{"formula": "C2* → 2 C* on the Si-terminated Mo5Si3(110) surface", "xc": "harmonic transition-state theory on rev-vdW-DF2", "remark": "this method missed its lab check on barriers", "base-10 logarithm of the forward reaction rate constant in s⁻¹ at 200 °C": -5.4, "base-10 logarithm of the forward reaction rate constant in s⁻¹ at 300 °C": -2.3, "base-10 logarithm of the forward reaction rate constant in s⁻¹ at 400 °C": 0.0, "log10 of the backward rate constant in site⁻¹ s⁻¹ at 300 °C and unit coverages": -1.4}
{"formula": "the reaction (CH3)2NNH2* → CH3N(CH2)NH2* + H* on Ru(0001) precovered with 11.8 F per nm²", "case": "1.02 nm² cell", "xc": "harmonic transition-state theory on optB88-vdW//rev-vdW-DF2", "remark": "the same calculation in rev-vdW-DF2 missed its lab check on clean surfaces' barriers; the barrier may be too high, as the path starts above the reactants' lowest state; may be too fast, as any rise to the separated fragments isn't counted", "base-10 logarithm of the forward reaction rate constant in s⁻¹ at 200 °C": 1.8, "base-10 logarithm of the forward reaction rate constant in s⁻¹ at 300 °C": 3.6, "base-10 logarithm of the forward reaction rate constant in s⁻¹ at 400 °C": 4.8}
{"formula": "the reaction Ru(tmm)(CO)* → Ru(tmm)* + CO* on Al/Ru-terminated RuAl(110)", "case": "tmm: trimethylenemethane", "xc": "harmonic transition-state theory on optB88-vdW//rev-vdW-DF2", "remark": "the same calculation in rev-vdW-DF2 missed its lab check on barriers", "base-10 logarithm of the forward reaction rate constant in s⁻¹ at 200 °C": 9.9, "base-10 logarithm of the forward reaction rate constant in s⁻¹ at 300 °C": 10.3, "base-10 logarithm of the forward reaction rate constant in s⁻¹ at 400 °C": 10.7, "log10 of the backward rate constant in site⁻¹ s⁻¹ at 300 °C and unit coverages": 8.2}
{"formula": "surface reaction RhO(chd)(ads) → RhO(ads) + chd(ads) on Rh(211)", "case": "chd: 1,3-cyclohexadiene", "xc": "harmonic transition-state theory on RPBE//rev-vdW-DF2", "remark": "an adsorbate's ring lies on the surface, and has nearly left its metal; the barrier may be too low, as DFT didn't follow the whole path", "base-10 logarithm of the forward reaction rate constant in s⁻¹ at 200 °C": 11.0, "base-10 logarithm of the forward reaction rate constant in s⁻¹ at 300 °C": 11.3, "base-10 logarithm of the forward reaction rate constant in s⁻¹ at 400 °C": 11.5}
{"formula": "reaction cyclo[C(CH3)CH2CH2CHCH]* → MeCpH* + H* on Hf/N-terminated HfN(100)", "case": "MeCpH: 1-methylcyclopentadiene", "xc": "harmonic transition-state theory on RPBE//rev-vdW-DF2", "base-10 logarithm of the forward reaction rate constant in s⁻¹ at 200 °C": 1.9, "base-10 logarithm of the forward reaction rate constant in s⁻¹ at 300 °C": 4.0, "base-10 logarithm of the forward reaction rate constant in s⁻¹ at 400 °C": 5.4, "log10 of the backward rate constant in site⁻¹ s⁻¹ at 300 °C and unit coverages": 2.9}
{"formula": "the reaction Al(C2H5)2(dmap)* → Al(C2H5)(dmap)* + C2H5* on Al-terminated θ-CuAl2(001)", "case": "dmap: 1-dimethylamino-2-propoxide", "xc": "harmonic transition-state theory on optB88-vdW//rev-vdW-DF2", "remark": "the same calculation in rev-vdW-DF2 missed its lab check on barriers", "base-10 logarithm of the forward reaction rate constant in s⁻¹ at 200 °C": 7.4, "base-10 logarithm of the forward reaction rate constant in s⁻¹ at 300 °C": 8.3, "base-10 logarithm of the forward reaction rate constant in s⁻¹ at 400 °C": 8.9, "log10 of the backward rate constant in site⁻¹ s⁻¹ at 300 °C and unit coverages": 6.2}
{"formula": "dissociation of adsorbed Al(CH3CH(CH2)CH3)(cyclopentadienyl) into adsorbed Al(cyclopentadienyl) and adsorbed CH3CH(CH2)CH3 on the Al-terminated (110) surface of Al3Ti", "xc": "harmonic transition-state theory on rev-vdW-DF2", "remark": "this method missed its lab check on barriers; no saddle, as the path falls straight to the products", "base-10 logarithm of the forward reaction rate constant in s⁻¹ at 200 °C": 10.4, "base-10 logarithm of the forward reaction rate constant in s⁻¹ at 300 °C": 10.8, "base-10 logarithm of the forward reaction rate constant in s⁻¹ at 400 °C": 11.1, "log10 of the backward rate constant in site⁻¹ s⁻¹ at 300 °C and unit coverages": 10.4}
{"formula": "CH3N(ads) → CH3(ads) + N(ads) on the Pt(111) surface", "xc": "harmonic transition-state theory on r2SCAN+rVV10//rev-vdW-DF2", "remark": "the same calculation in rev-vdW-DF2 missed its lab check on barriers", "base-10 logarithm of the forward reaction rate constant in s⁻¹ at 200 °C": -5.0, "base-10 logarithm of the forward reaction rate constant in s⁻¹ at 300 °C": -1.8, "base-10 logarithm of the forward reaction rate constant in s⁻¹ at 400 °C": 0.5, "log10 of the backward rate constant in site⁻¹ s⁻¹ at 300 °C and unit coverages": -0.6}
{"formula": "reaction Mo(N(CH3)2)4* → Mo(CH3NCH2)(N(CH3)2)3* + H* on Si-terminated tetragonal MoSi2(112) precovered with 19.4 Mo per nm²", "case": "in-plane cell area 1.65 nm²", "xc": "harmonic transition-state theory on optB88-vdW//rev-vdW-DF2", "remark": "the same calculation in rev-vdW-DF2 missed its lab check on clean surfaces' barriers; may be too fast, as any rise to the separated fragments isn't counted", "base-10 logarithm of the forward reaction rate constant in s⁻¹ at 200 °C": 10.3, "base-10 logarithm of the forward reaction rate constant in s⁻¹ at 300 °C": 10.8, "base-10 logarithm of the forward reaction rate constant in s⁻¹ at 400 °C": 11.2, "base-10 logarithm of the reactive sticking coefficient at 300 °C": 0.0}
{"formula": "reaction Pt(CH3)3(Cp)* → Pt(CH2)(CH3)2(Cp)* + H* on Si-terminated PtSi(011) (axes b < a < c) precovered with 17.7 Pt per nm²", "case": "in-plane cell area 1.58 nm²", "xc": "harmonic transition-state theory on RPBE//rev-vdW-DF2", "remark": "an adsorbed state may be short-lived; the barrier may be far too high, as the path may not begin at the reactant's lowest pose; may be too fast, as any rise to the separated fragments isn't counted", "base-10 logarithm of the forward reaction rate constant in s⁻¹ at 200 °C": 7.8, "base-10 logarithm of the forward reaction rate constant in s⁻¹ at 300 °C": 8.8, "base-10 logarithm of the forward reaction rate constant in s⁻¹ at 400 °C": 9.5}
{"formula": "CoSi2(110), Co/Si-terminated: cyclo[C(CH2CH3)CH2CH2CH2CH2]* → cyclo[C(CH2CH3)CH2CH2CH2CH]* + H*", "xc": "harmonic transition-state theory on optB88-vdW//rev-vdW-DF2", "remark": "the same calculation in rev-vdW-DF2 missed its lab check on barriers", "base-10 logarithm of the forward reaction rate constant in s⁻¹ at 200 °C": 6.6, "base-10 logarithm of the forward reaction rate constant in s⁻¹ at 300 °C": 7.7, "base-10 logarithm of the forward reaction rate constant in s⁻¹ at 400 °C": 8.5, "log10 of the backward rate constant in site⁻¹ s⁻¹ at 300 °C and unit coverages": 5.8}
{"formula": "reaction AlCpCl2* → AlCl2* + (Cp)* on Al-terminated NiAl(100)", "xc": "harmonic transition-state theory on optB88-vdW//rev-vdW-DF2", "remark": "the same calculation in rev-vdW-DF2 missed its lab check on barriers; an adsorbate's ring lies on the surface, and has nearly left its metal", "base-10 logarithm of the forward reaction rate constant in s⁻¹ at 200 °C": 11.5, "base-10 logarithm of the forward reaction rate constant in s⁻¹ at 300 °C": 11.9, "base-10 logarithm of the forward reaction rate constant in s⁻¹ at 400 °C": 12.1}
{"formula": "reaction Mo(CH2CHCH2)Cp(CO)2* → Mo(CH2CHCH2)(CO)2* + (Cp)* on Mo(321) precovered with 10.8 NH per nm²", "case": "in-plane cell area 1.67 nm²", "xc": "harmonic transition-state theory on rev-vdW-DF2", "remark": "this method missed its lab check on clean surfaces' barriers; an adsorbed state may be short-lived; it may split as it lands; the path may rise further; only an estimate, as no saddle converged; may be too fast, as any rise to the separated fragments isn't counted", "base-10 logarithm of the forward reaction rate constant in s⁻¹ at 200 °C": -7.6, "base-10 logarithm of the forward reaction rate constant in s⁻¹ at 300 °C": -4.1, "base-10 logarithm of the forward reaction rate constant in s⁻¹ at 400 °C": -1.6}
{"formula": "SiCl2CH3* dissociation into CH3* and SiCl2* on the Si/Ti-terminated Ti5Si3(0001) surface", "xc": "harmonic transition-state theory on RPBE//rev-vdW-DF2", "remark": "the program warned about an electronic state", "base-10 logarithm of the forward reaction rate constant in s⁻¹ at 200 °C": -4.2, "base-10 logarithm of the forward reaction rate constant in s⁻¹ at 300 °C": -1.0, "base-10 logarithm of the forward reaction rate constant in s⁻¹ at 400 °C": 1.2, "log10 of the backward rate constant in site⁻¹ s⁻¹ at 300 °C and unit coverages": -3.5}
{"formula": "adsorbed BF + adsorbed H → adsorbed HF + adsorbed B over Ir(100)", "xc": "harmonic transition-state theory on RPBE//rev-vdW-DF2", "log10 of the forward rate coefficient in s⁻¹ per surface site at 200 °C, for unit coverages of the reactants": -7.7, "log10 of the forward rate coefficient in s⁻¹ per surface site at 300 °C, for unit coverages of the reactants": -4.1, "log10 of the forward rate coefficient in s⁻¹ per surface site at 400 °C, for unit coverages of the reactants": -1.5, "log10 of the backward rate constant in site⁻¹ s⁻¹ at 300 °C and unit coverages": 6.9}
{"formula": "elementary step Al(N(CH3)2)F2* → AlF2* + N(CH3)2* on Al-terminated D0_23 ZrAl3(110)", "xc": "harmonic transition-state theory on optB88-vdW//rev-vdW-DF2", "remark": "the same calculation in rev-vdW-DF2 missed its lab check on barriers", "base-10 logarithm of the forward reaction rate constant in s⁻¹ at 200 °C": 4.5, "base-10 logarithm of the forward reaction rate constant in s⁻¹ at 300 °C": 6.0, "base-10 logarithm of the forward reaction rate constant in s⁻¹ at 400 °C": 7.2, "log10 of the backward rate constant in site⁻¹ s⁻¹ at 300 °C and unit coverages": 6.7, "base-10 logarithm of the reactive sticking coefficient at 300 °C": 0.0}
{"formula": "Ta(HF)(NH)* decomposition to Ta(NH)* and HF* over the N-terminated (10-11) facet of epsilon-TaN", "xc": "harmonic transition-state theory on rev-vdW-DF2", "remark": "this method missed its lab check on barriers; freeing the products takes more than this barrier; a reactant or product has no intact minimum; further bonds break past the saddle", "base-10 logarithm of the forward reaction rate constant in s⁻¹ at 200 °C": 11.4, "base-10 logarithm of the forward reaction rate constant in s⁻¹ at 300 °C": 11.6, "base-10 logarithm of the forward reaction rate constant in s⁻¹ at 400 °C": 11.8}
{"formula": "dissociation of adsorbed Mo(NH3)I3 into adsorbed Mo(NH2)I3 and H on Mo/N-terminated β-Mo2N(001)", "xc": "harmonic transition-state theory on optB88-vdW//rev-vdW-DF2", "remark": "the same calculation in rev-vdW-DF2 missed its lab check on barriers; close to its periodic image, so may depend on the cell's size; only an estimate, as no saddle converged", "base-10 logarithm of the forward reaction rate constant in s⁻¹ at 200 °C": 7.2, "base-10 logarithm of the forward reaction rate constant in s⁻¹ at 300 °C": 8.2, "base-10 logarithm of the forward reaction rate constant in s⁻¹ at 400 °C": 8.9}
{"formula": "the reaction CH3CH* → CH3C* + H* on Al-terminated Ni2Al3(10-11)", "xc": "harmonic transition-state theory on rev-vdW-DF2", "remark": "this method missed its lab check on barriers", "base-10 logarithm of the forward reaction rate constant in s⁻¹ at 200 °C": 0.2, "base-10 logarithm of the forward reaction rate constant in s⁻¹ at 300 °C": 2.5, "base-10 logarithm of the forward reaction rate constant in s⁻¹ at 400 °C": 4.2, "log10 of the backward rate constant in site⁻¹ s⁻¹ at 300 °C and unit coverages": -2.7}
{"formula": "reaction SiCl3OCH3* → SiCl2OCH3* + Cl* on Si-terminated ZrSi2(021) (axes c < a < b)", "xc": "harmonic transition-state theory on r2SCAN+rVV10//rev-vdW-DF2", "remark": "the same calculation in rev-vdW-DF2 missed its lab check on barriers; an adsorbed state has a lower form, perhaps behind a barrier; the saddle is mainly another motion than the bond's breaking", "base-10 logarithm of the forward reaction rate constant in s⁻¹ at 200 °C": 8.8, "base-10 logarithm of the forward reaction rate constant in s⁻¹ at 300 °C": 9.2, "base-10 logarithm of the forward reaction rate constant in s⁻¹ at 400 °C": 9.5}
{"formula": "CCHCHCC* → CHCC* + CHC* on Cu(111)", "xc": "harmonic transition-state theory on RPBE//rev-vdW-DF2", "base-10 logarithm of the forward reaction rate constant in s⁻¹ at 200 °C": -9.3, "base-10 logarithm of the forward reaction rate constant in s⁻¹ at 300 °C": -5.3, "base-10 logarithm of the forward reaction rate constant in s⁻¹ at 400 °C": -2.4, "log10 of the backward rate constant in site⁻¹ s⁻¹ at 300 °C and unit coverages": 8.2}
{"formula": "the reaction Al(CH3CH(CH2)CH3)(acac)* → Al(CH3CH(CH2)CH3)* + acac* on Al/Cu-terminated η2-CuAl(001) (axes b < c < a)", "case": "acac: acetylacetonate", "xc": "harmonic transition-state theory on RPBE//rev-vdW-DF2", "base-10 logarithm of the forward reaction rate constant in s⁻¹ at 200 °C": 0.9, "base-10 logarithm of the forward reaction rate constant in s⁻¹ at 300 °C": 3.4, "base-10 logarithm of the forward reaction rate constant in s⁻¹ at 400 °C": 5.1, "log10 of the backward rate constant in site⁻¹ s⁻¹ at 300 °C and unit coverages": 5.8}